First-principles data

K2LiSb [R3m] | PET-OMat-S (machine-learned potential) | lowest zone-centre optic mode frequency (negative when imaginary): 84.00 1/cm
Cu3 Ru2 [I4/mmm, No. 139] | SevenNet-l3i5 (machine-learned potential) | lowest zone-centre optic mode frequency (negative when imaginary): 68.67 1/cm
Pd2 Sb1 Sc1 [I4/mmm, No. 139] | DFT-PBEsol | lowest zone-centre optic mode frequency (negative when imaginary): 84.76 1/cm
HfZrSe3Te [P3m1], -1% biaxial strain in the (0001) plane | rVV10 | lowest zone-centre optic mode frequency (negative when imaginary): 23.19 1/cm
Br2 H3 I1 S3 Th3 [Cm, No. 8] | r²SCAN+D3(BJ) | lowest zone-centre optic mode frequency (negative when imaginary): 61.50 1/cm
ordered Na0.5Li0.5NbS2 [P-3m1, No. 164] | DFT-HSE06 | lowest zone-centre optic mode frequency (negative when imaginary): 56.33 1/cm
Fe4 Hf1 Mg1 [F-43m, No. 216] | DFT-r2SCAN | lowest zone-centre optic mode frequency (negative when imaginary): 107.0 1/cm
Ag1 Al1 Hg2 Te4 [I-42m, No. 121], 1.5 GPa | DFT-PBEsol | lowest zone-centre optic mode frequency (negative when imaginary): 20.48 1/cm
Bi2 Ge1 Se4 [R-3m, No. 166], 1.5 GPa | GFN1-xTB (tight binding) | lowest zone-centre optic mode frequency (negative when imaginary): -183.1 1/cm
BaSrCuAs2 [Cmc21] | DFT-PBEsol | lowest zone-centre optic mode frequency (negative when imaginary): 52.58 1/cm
ordered Ca2Al0.5Ga1.5O5 [Fmm2, No. 42] | DFT-PBEsol | lowest zone-centre optic mode frequency (negative when imaginary): 121.5 1/cm | one-third of the trace of the high-frequency dielectric tensor: 3.809 | directionally averaged long-wavelength refractive index: 1.952
Cu2 Mn1 S1 Se3 Sn1 [Cm, No. 8] | DFT-PBEsol | lowest zone-centre optic mode frequency (negative when imaginary): 57.39 1/cm
Co1 Ir1 Nb1 [P63/mmc, No. 194] | DFT (LDA) | lowest zone-centre optic mode frequency (negative when imaginary): 109.6 1/cm
Ge2 Mg1 Pd1 Y1 [I-4m2, No. 119] | DFT-r2SCAN | lowest zone-centre optic mode frequency (negative when imaginary): 88.82 1/cm
ordered In0.5Ga0.5As0.75Sb0.25 [P3m1, No. 156], 1 GPa | DFT-PBEsol | lowest zone-centre optic mode frequency (negative when imaginary): 25.77 1/cm
Hf2 Se8 Sn1 Zr1 [P3m1, No. 156] | rVV10 | lowest zone-centre optic mode frequency (negative when imaginary): 15.15 1/cm
3R-tungsten disulfide [R3m, No. 160], under uniaxial strain of -0.8% in the [1-100] direction | r²SCAN+D3(BJ) | lowest zone-centre optic mode frequency (negative when imaginary): 300.2 1/cm
In3AlP3Sb [R3m], on the lattice of In3AlAs3Sb | DFT-PBEsol | lowest zone-centre optic mode frequency (negative when imaginary): 36.14 1/cm
As1 Mg1 P1 Sn1 [I212121, No. 24] | DFT-r2SCAN | lowest zone-centre optic mode frequency (negative when imaginary): 79.15 1/cm | one-third of the trace of the high-frequency dielectric tensor: 8.886 | directionally averaged long-wavelength refractive index: 2.981
β-manganese monoboride, -2% (100) biaxial strain | PET-OMat-S (machine-learned potential) | lowest zone-centre optic mode frequency (negative when imaginary): 219.8 1/cm
Cd2 Cs2 S4 Sr1 [C2/m, No. 12] | DFT-PBEsol | lowest zone-centre optic mode frequency (negative when imaginary): 40.04 1/cm | one-third of the trace of the high-frequency dielectric tensor: 4.704 | directionally averaged long-wavelength refractive index: 2.169
chalcopyrite CuBSe2, +0.5% (001) biaxial strain | DFT-PBEsol | lowest zone-centre optic mode frequency (negative when imaginary): 73.98 1/cm | one-third of the trace of the high-frequency dielectric tensor: 9.935 | directionally averaged long-wavelength refractive index: 3.152
Al2 Cu4 Y1 [I4/mmm, No. 139] | DFT-PBEsol | lowest zone-centre optic mode frequency (negative when imaginary): 114.4 1/cm | phonon-limited basal-plane resistivity at 300 K: 14.61 μΩ-cm | 300 K lattice-scattering resistivity along c: 15.11 μΩ-cm | electron-phonon mass enhancement parameter λ: 0.314 | electronic mean free path at T = 300 K: 9.496 nm
As2 Ba1 Hf1 [R-3m, No. 166] | DFT-PBEsol | lowest zone-centre optic mode frequency (negative when imaginary): 83.77 1/cm